In the lab, SnS2 (P-3m1) shows an electron affinity of 4.2 eV. Within PBE+D3(BJ), a sheet of 2H-SnS2 (space group P-3m1) (5 layers) is found to have a conduction band minimum below the vacuum level of 5.21 eV. Experiment gives Bi2Te3 (R-3m) an electron affinity of 5.2 eV. Within vdW-DF-cx, a two-dimensional structure of Bi<sub>2</sub>Te<sub>3</sub> (space group R-3m, no. 166) (layer count 3) is found to have a conduction band minimum below the vacuum level of 4.57 eV. Experiment gives Cs2O (R-3m) an electron affinity of 0.6 eV. Within optB88-vdW, the (11-20) surface of anti-CdCl2-type Cs2O (space group R-3m) (6.2 Å film) is found to have a conduction band minimum below the vacuum level of 1.93 eV. A (110) slab of ordered SrSe<sub>0.5</sub>S<sub>0.5</sub> (space group P4/mmm, no. 123) (15.5 Å thick) was studied in DFT-r2SCAN, where its conduction band minimum below the vacuum level equals 1.96 eV. Within DFT-PBEsol, the (110) surface of chalcopyrite BeSnAs2 (space group I-42d) (11.9 Å film) is found to have a conduction band minimum below the vacuum level of 4.62 eV. A (0001) slab of SrCd<sub>2</sub>As<sub>2</sub> (space group P-3m1, no. 164) (14.7 Å thick) was studied in PBE+D3, where its conduction band minimum below the vacuum level equals 3.82 eV. A (010) slab of SrSO<sub>3</sub> (space group P2<sub>1</sub>/m, no. 11) (13.1 Å thick) was studied in vdW-DF2, where its conduction band minimum below the vacuum level equals 2.48 eV. A two-dimensional structure of ordered WS<sub>1.5</sub>Te<sub>0.5</sub> (space group Pmn2<sub>1</sub>, no. 31) (layer count 2) was studied in r2SCAN+rVV10 (remark: doubtful), where its conduction band minimum below the vacuum level equals 3.33 eV. The (001) surface of rock-salt MgSe (space group Fm-3m) (5.4 Å film) was studied in SCAN, where its conduction band minimum below the vacuum level equals 2.79 eV. Within RPBE, the (11-20) surface of LiGaTe2 (space group R3m) (4.3 Å film) is found to have a conduction band minimum below the vacuum level of 3.32 eV. The (11-20) surface of CdZnSe2 (space group P3m1) (4.1 Å film) was studied in DFT (LDA), where its conduction band minimum below the vacuum level equals 3.79 eV. A film with its surfaces parallel to the (001) planes of NaAsF<sub>6</sub> (thickness: approx. 8 Å, indexing: ordered cell) was studied in DFT-PBEsol, where its conduction band minimum below the vacuum level equals 4.56 eV.